{"formula": "a free-standing (100) film of 6 cation layers cut from θ (C2/m) Al2O3", "case": "indexed on a 11.8 × 2.9 × 5.6 Å cell, 2×1 cell, with 2 H2O taken up on each face per 33 Å² cell", "xc": "one-shot HSE06 on r²SCAN+rVV10 orbitals and geometries", "remark": "not checked against measurements", "energy relative to the bulk α (corundum, R-3c) phase and free H2O at 0 K [meV per cation]": 60.5, "energy of the crystal that it was cut from relative to the bulk α (corundum, R-3c) phase [meV per cation]": 45.1}